[HSE06-D3(BJ)//r2SCAN+rVV10 with a ωB97M-V cluster correction] low-cristobalite SiO2(101) carrying 4.9 single (Q³) SiOH groups per 100 Å², reaction Mg-O-H* + SiCl4 → Mg-O-SiCl3* + HCl (next cycle's ligand exchange; following O-H* + MgCp2 → O-Mg(C5H5)* + CpH and then O-Mg(C5H5)* + H2O → O-Mg(OH)* + CpH; the grafted Mg is bonded to two O and one OH of the surface), slab area 1.63 nm² per cell (remark: r2SCAN+rVV10 missed its lab check on barriers; a higher saddle may lie on the way; the starting surface has a lower form): activation barrier from an intermediate = 0.61 eV, TS energy relative to isolated reactants = -1.00 eV, reverse reaction barrier, measured from an intermediate = 0.23 eV, largest energy rise from any state to any later state along the reaction coordinate, including product desorption = 0.80 eV